| compound | system | functional | remark | ¹¹⁵In quadrupolar coupling constant C_Q [MHz] |
|---|---|---|---|---|
| amorphous In-Zn oxide (In:Zn = 5:1) | In atom (bonded to 4 O; 3.56 Å from the defect) at an O vacancy holding two H (charge +2; as one H on metal and a hydroxyl; the missing O was bonded to 2 In and 1 Zn; nearest metals Zn at 1.8 Å, In at 2.2 Å, In at 2.5 Å, In at 3.4 Å and In at 3.4 Å) | HSE06 on r2SCAN geometries | such values missed their lab check, which had only other elements; a learned potential made the glass | -433 |